{"formula": "Mg2Sn2P3Sb", "sg": "C2", "xc": "MACE-MPA-0 (machine-learned potential)", "bulk modulus B_0 [GPa]": 59}
{"formula": "tetragonal LuTaO4 (lutetium tantalate)", "sg": "I4_1/amd", "xc": "r2SCAN", "formation energy per atom [eV per atom]": -3.40}
{"formula": "tetragonal Co2TiZr", "sg": "P4_2/mmc", "xc": "PET-OMat-S (machine-learned potential)", "bulk modulus B_0 [GPa]": 129}
{"formula": "orthorhombic MgCdSe2", "sg": "Cmc2_1", "xc": "r2SCAN", "hole eff. mass (directional harmonic avg.) [m₀]": 0.491}